{"compound": "ZnCu2SiTeS3", "space_group": "Cm", "method": "perturbation theory (r²SCAN)", "ε_inf specified in the AMSET settings": 7.7}
{"compound": "InCaBr3", "space_group": "Cmcm", "method": "perturbation theory (r²SCAN)", "ε_inf specified in the AMSET settings": 3.9}
{"compound": "Cd2PI", "space_group": "I-42d", "method": "perturbation theory (r²SCAN)", "ε_inf specified in the AMSET settings": 6.2}
{"compound": "ordered CdSe0.25S0.75", "space_group": "Pmn2_1", "method": "perturbation theory (r²SCAN)", "ε_inf specified in the AMSET settings": 5.6}
{"compound": "BiIn2GaS6", "space_group": "P21/m", "method": "perturbation theory (r²SCAN)", "ε_inf specified in the AMSET settings": 7.2}
{"compound": "Bi2CaO4", "space_group": "C2/m", "method": "perturbation theory (r²SCAN)", "ε_inf specified in the AMSET settings": 4.7}
{"compound": "BeCu2SiTe4", "space_group": "I-42m", "method": "perturbation theory (r²SCAN)", "ε_inf specified in the AMSET settings": 10.7}
{"compound": "Fe3Al2Si3", "space_group": "P-1", "method": "perturbation theory (r²SCAN)", "ε_inf specified in the AMSET settings": 23.8}
{"compound": "GaCuTeS", "space_group": "I2_12_12_1", "system": "temperature: 600, bands: hse06, carriers: holes, doping: 19", "method": "perturbation theory (r²SCAN)", "ε_inf specified in the AMSET settings": 9.7}
{"compound": "Tl2HgSnTe4", "space_group": "I-42m", "method": "perturbation theory (r²SCAN)", "ε_inf specified in the AMSET settings": 13.6}
{"compound": "Cu2MgSiSe4", "space_group": "Pmn21", "method": "perturbation theory (r²SCAN)", "ε_inf specified in the AMSET settings": 7.0}
{"compound": "Sr3Ga2P4", "space_group": "C2/c", "system": "temperature: 600, bands: hse06, carriers: electrons, doping: 19", "method": "perturbation theory (r²SCAN+U)", "ε_inf specified in the AMSET settings": 8.2}
{"compound": "Ga4GeSb2Te", "space_group": "I-42m", "system": "temperature: 600, bands: hse06, carriers: electrons, doping: 19", "method": "perturbation theory (r²SCAN)", "ε_inf specified in the AMSET settings": 14.5}
{"compound": "Ga5AgTe8", "space_group": "P-42m", "system": "temperature: 600, bands: hse06, carriers: electrons, doping: 19", "method": "perturbation theory (r²SCAN)", "ε_inf specified in the AMSET settings": 10.0}
{"compound": "Al2Ge2O7", "space_group": "C2/c", "method": "perturbation theory (r²SCAN)", "ε_inf specified in the AMSET settings": 3.0}
{"compound": "Nb3TiO6", "space_group": "R-3", "method": "perturbation theory (r²SCAN)", "ε_inf specified in the AMSET settings": 9.4}
{"compound": "Tl2GeS3", "space_group": "P-1", "method": "perturbation theory (r²SCAN)", "ε_inf specified in the AMSET settings": 6.9}
{"compound": "Pt2KSe3", "space_group": "R-3m", "method": "perturbation theory (r²SCAN)", "ε_inf specified in the AMSET settings": 9.1}
{"compound": "CdGaPS", "space_group": "R3m", "method": "perturbation theory (r²SCAN)", "ε_inf specified in the AMSET settings": 7.4}
{"compound": "Cu2InBSe4", "space_group": "I-4", "method": "perturbation theory (r²SCAN)", "ε_inf specified in the AMSET settings": 9.3}
{"compound": "YSb3Te6", "space_group": "P21/m", "method": "perturbation theory (r²SCAN)", "ε_inf specified in the AMSET settings": 18.3}
{"compound": "In3AgP2Te2", "space_group": "P-4m2", "method": "perturbation theory (r²SCAN)", "ε_inf specified in the AMSET settings": 10.4}
{"compound": "Na2CdTeS", "space_group": "P3m1", "method": "perturbation theory (r²SCAN)", "ε_inf specified in the AMSET settings": 5.3}
{"compound": "ordered Cs1.5Na0.5S", "space_group": "Ibam", "method": "perturbation theory (r²SCAN)", "ε_inf specified in the AMSET settings": 3.6}
{"compound": "ZrSiO3", "space_group": "R-3", "method": "perturbation theory (r²SCAN+U)", "ε_inf specified in the AMSET settings": 5.3}
{"compound": "Ga2SiTe", "space_group": "I-42d", "system": "temperature: 300, bands: hse06, carriers: electrons, doping: 19", "method": "perturbation theory (r²SCAN)", "ε_inf specified in the AMSET settings": 12.2}
{"compound": "SnCa3Se4", "space_group": "P4/mmm", "method": "perturbation theory (r²SCAN)", "ε_inf specified in the AMSET settings": 10.9}
{"compound": "ZnGeAsP", "space_group": "I2_12_12_1", "method": "perturbation theory (r²SCAN)", "ε_inf specified in the AMSET settings": 11.7}
{"compound": "SnGa4Sb2Te", "space_group": "I-4", "system": "temperature: 600, bands: hse06, carriers: electrons, doping: 19", "method": "perturbation theory (r²SCAN)", "ε_inf specified in the AMSET settings": 15.9}
{"compound": "LaTlSe2", "space_group": "R-3m", "method": "perturbation theory (r²SCAN)", "ε_inf specified in the AMSET settings": 7.0}
{"compound": "Be2PbGeAs4", "space_group": "I-4", "method": "perturbation theory (r²SCAN)", "ε_inf specified in the AMSET settings": 14.4}
{"compound": "Y3LaS6", "space_group": "P2_1/m", "method": "perturbation theory (r²SCAN)", "ε_inf specified in the AMSET settings": 6.2}